Calculated properties

When oxygen on the phosphorus site (O_P) in tetragonal Mg2SnGeP4 in I-4, tetragonal is calculated with r2SCAN with HSE06 band edges, the emission FWHM at room temperature for hole capture in charge state -1 is 0.35 eV.
We ran DD-RSH-CAM on nitrogen on the oxygen site (N_O) in tetragonal Sr2GaNbO6 in I4/m, tetragonal (4e (0, 0, 0.25)) (remark: further charges may be stable) and found that its (2+/3+) level relative to the valence band maximum is 1.46 eV, its (2+/3+) level's depth below the conduction band minimum is 4.67 eV, its (-/2+) level relative to the valence band maximum is 2.45 eV and its (-/2+) level's depth below the conduction band minimum is 3.67 eV.
When fluorine on the oxygen site (F_O) in cubic NaBa4Sb3O12 in Im-3m, cubic (12e position (0.27, 0, 0), grown under conditions most conducive to this defect) is calculated with r2SCAN with HSE06 band edges, the ΔHf (EF = E_VBM + Eg/2) is -0.27 eV.
We ran r2SCAN+rVV10 with HSE06 band edges on oxygen on the selenium site (O_Se) in trigonal AgGaP2Se6 in P-31c, trigonal (growth conditions giving the lowest defect formation energy) and found that its ΔHf (EF = E_VBM + Eg/2) is 0.96 eV.
We ran hybrid DFT (HSE06) on La on Ba's site in BaAs2O6 in C2/c and found that its (-/+) level relative to the valence band maximum is 3.78 eV and its (-/+) level's depth below the conduction band minimum is 1.22 eV.
When the (10-10) surface of La3CuSnS7 in P63 (ending in S over S and La, from the bulk band edges) is calculated with DFT (r2SCAN), the ionization potential (IP) is 5.66 eV.
When Na on Zn's site in wurtzite ZnO in P63mc (in the growth that favours it most) is calculated with r2SCAN with HSE06 band edges (remark: further charges may be stable), the formation energy in the -1 charge state with the Fermi level at the valence band maximum is 2.29 eV.
When the (110) surface of Ag8SnSe6 in Pmn21 (ending in Se over Ag, Ag and Ag, from the bulk band edges) is calculated with DFT (r2SCAN), the ionization potential (IP) is 5.52 eV.
We ran r2SCAN with HSE06 band edges on P vacancy in Be2Ge2AsP3 in C2 (site 2b at 0 0.78 0.5, in the growth that favours it most) and found that its formation energy in the +1 charge state with the Fermi level at the valence band maximum is 1.27 eV, its formation energy in the 0 charge state with the Fermi level at the valence band maximum is 1.92 eV and its formation energy in the -1 charge state with the Fermi level at the valence band maximum is 2.95 eV.
When a neutral In vacancy in SmCo2In in Pmma (In-rich) is calculated with DFT (r2SCAN), the energy of formation is 1.62 eV.
When Hf on Al's site next to S on N's site in wurtzite AlN in P63mc is calculated with DFT (r2SCAN), the Eb (Hf_Al^{+} + S_N^{+} ⇌ (Hf_Al–S_N)^{2+}, isolated defects minus complex) is -0.77 eV, the Eb (Hf_Al^{0} + S_N^{+} ⇌ (Hf_Al–S_N)^{+}, isolated defects minus complex) is 0.30 eV and the Eb (Hf_Al^{0} + S_N^{0} ⇌ (Hf_Al–S_N)^{0}, isolated defects minus complex) is 0.90 eV.
We ran r2SCAN with HSE06 band edges on fluorine on the oxygen site (F_O) in rhombohedral Li7TaO6 in R3, rhombohedral (9b lattice site, (x, y, z) = (0.05, 0.68, 0.09), growth limit where this defect forms most easily) and found that its formation energy in the +1 charge state with the Fermi level at the valence band maximum is -3.25 eV, its formation energy in the 0 charge state with the Fermi level at the valence band maximum is 1.97 eV and its formation energy in the -1 charge state with the Fermi level at the valence band maximum is 8.21 eV.
When the (011) surface of Rb2PtS2 in Immm (ending in Rb over S, from the bulk band edges) is calculated with hybrid DFT (HSE06), the ionization potential (IP) is 3.28 eV.
We ran hybrid DFT (HSE06) on the (011) surface plane of monoclinic MgSn2F6 in P2_1/c, monoclinic (F termination above Sn, from the bulk band edges) and found that its ionization potential (IP) is 7.77 eV.
We ran r2SCAN+U on the (110) surface plane of cubic Ba2CoUO6 in Fm-3m, cubic (a half-occupied layer of O termination above Ba2CoUO2) and found that its ESS − EV (filled surface states) is 0.37 eV and its isotropic surface stress f (tensile positive) is 0.1 N/m.
We ran hybrid DFT (HSE06) on orthorhombic In4SeS3 in Pmn2_1, orthorhombic and found that its theoretical bandgap in the monolayer limit is 2.13 eV.